Simulation summary

1. ferroelectric o-phase (Pca21) Hf0.5Zr0.5O2 (001) layer between two grounded Ti-terminated TiN (111) contacts, 8 cation planes thick, ordered alloy, rock-salt TiN strained to fit the film, abrupt single-domain model, polarization counted from cubic fluorite, with 1/2 O removed and 1/2 N added for each outermost cation at its top interface, polarized toward the top interface: PBEsol on r²SCAN+rVV10 geometries (remark: not checked against measurements; the film became distorted at an interface; the reference film became distorted at an interface) top-contact Schottky barrier for electrons minus that of the stoichiometric contact 0.11 eV